Computed values

amorphous SiO2 with 4.1 OH/nm², reaction [C7H17NO2Si]H* + Ru(EtCp)2 → [C7H17NO2Si]Ru(EtCp)* + EtCpH (Ru(EtCp)2 = bis(ethylcyclopentadienyl)ruthenium) at a full inhibitor layer of (3-aminopropyl)triethoxysilane (bound by APTES + H* → SiC7H18NO2* + C2H6O; 1.4 per nm²), 1.45 nm² cell, gas at 10 Pa
functional: transition-state theory on HSE06-D3(BJ)//r²SCAN+rVV10
remark: not checked against measurements; an unconfirmed saddle; one patch of a glass that a learned potential made; the separated products may be too high; the slab has a lower form; with estimated vibrations
log10(net TOF / s⁻¹) at 150 °C, without competing reactions: -29.2
log10(net TOF / s⁻¹) at 250 °C, without competing reactions: -23.4
log10(net TOF / s⁻¹) at 350 °C, without competing reactions: -19.7